DFT results

Task: estimate the DD-PBE0 on HSE06 geometries result for a substitutional molybdenum dopant (Mo_C) in cubic diamond (carbon) (charge 0, spin 1, about Td symmetry, nucleus: C with 4 C at 1.53 to 1.55 Å, 4.38 Å from the atom with the most spin, mean of 12 alike).
Answer: isotropic ¹³C hyperfine coupling a 0.69 MHz, axial ¹³C hyperfine coupling b (A∥ = a + 2b) 0.22 MHz and net spin on the atom (in its Voronoi cell) 0.000 electrons